DFT results

At the Boltzmann equation in the hybrid HSE06, with Mg's mass set to 112.4 level, MgP4 in #14 (temperature: 300, grain: 20, mass of: Mg, mass: 112.4) shows an average lattice thermal conductivity at 300 K for a grain size of 20 nm (BTE, HSE06, atomic mass of one element changed) of 1.63 W m-1 K-1.
According to Boltzmann equation in the hybrid HSE06, with Zn's mass set to 27, gahnite (Al2ZnO4) (temperature: 300, grain: 20, mass of: Zn, mass: 27.0) has an average lattice thermal conductivity at 300 K for a grain size of 20 nm (BTE, HSE06, atomic mass of one element changed) of 9.17 W m-1 K-1.
According to Boltzmann equation in the hybrid HSE06, with Zn's mass set to 9, chalcopyrite ZnSiAs2 in I-42d (temperature: 300, grain: 20, mass of: Zn, mass: 9.0) has an average lattice thermal conductivity at 300 K for a grain size of 20 nm (BTE, HSE06, atomic mass of one element changed) of 6.35 W m-1 K-1.
According to Boltzmann equation in the hybrid HSE06, with P's mass set to 74.9, GaAlAsP in R3m (temperature: 300, grain: 20, mass of: P, mass: 74.9) has an average lattice thermal conductivity at 300 K for a grain size of 20 nm (BTE, HSE06, atomic mass of one element changed) of 7.32 W m-1 K-1.
According to Boltzmann equation in the hybrid HSE06, with S's mass set to 127.6, BeMgS2 in #122 (temperature: 300, grain: 20, mass of: S, mass: 127.6) has an average lattice thermal conductivity at 300 K for a grain size of 20 nm (BTE, HSE06, atomic mass of one element changed) of 4.75 W m-1 K-1.
At the Boltzmann equation in the hybrid HSE06, with Cu's mass set to 109 level, TmCuTe2 in R-3m (temperature: 300, grain: 20, mass of: Cu, mass: 109.0) shows an average lattice thermal conductivity at 300 K for a grain size of 20 nm (BTE, HSE06, atomic mass of one element changed) of 0.90 W m-1 K-1.
At the Boltzmann equation in the hybrid HSE06, with Cs's mass set to 300 level, Cs2ZnSnTe4 in I-42m (temperature: 300, grain: 20, mass of: Cs, mass: 300.0) shows an average lattice thermal conductivity at 300 K for a grain size of 20 nm (BTE, HSE06, atomic mass of one element changed) of 0.44 W m-1 K-1.
According to Boltzmann equation in the hybrid HSE06, with Zn's mass set to 28, BeZnSi2N4 in #82 (temperature: 300, grain: 20, mass of: Zn, mass: 28.0) has an average lattice thermal conductivity at 300 K for a grain size of 20 nm (BTE, HSE06, atomic mass of one element changed) of 12.75 W m-1 K-1.
According to Boltzmann equation in the hybrid HSE06, with Bi's mass set to 73, Bi3ScMo2O12 in C2/c (temperature: 300, grain: 20, mass of: Bi, mass: 73.0) has an average lattice thermal conductivity at 300 K for a grain size of 20 nm (BTE, HSE06, atomic mass of one element changed) of 1.21 W m-1 K-1.
According to Boltzmann equation in the hybrid HSE06, with Cd's mass set to 24.3, CdCN2 in #166 (temperature: 300, grain: 20, mass of: Cd, mass: 24.3) has an average lattice thermal conductivity at 300 K for a grain size of 20 nm (BTE, HSE06, atomic mass of one element changed) of 4.68 W m-1 K-1.
According to Boltzmann equation in the hybrid HSE06, with Be's mass set to 200, chalcopyrite BeGeAs2 (temperature: 300, grain: 20, mass of: Be, mass: 200.0) has an average lattice thermal conductivity at 300 K for a grain size of 20 nm (BTE, HSE06, atomic mass of one element changed) of 2.61 W m-1 K-1.
At the Boltzmann equation in the hybrid HSE06, with Sc's mass set to 91.2 level, monoclinic ScOF (temperature: 300, grain: 20, mass of: Sc, mass: 91.2) shows an average lattice thermal conductivity at 300 K for a grain size of 20 nm (BTE, HSE06, atomic mass of one element changed) of 3.82 W m-1 K-1.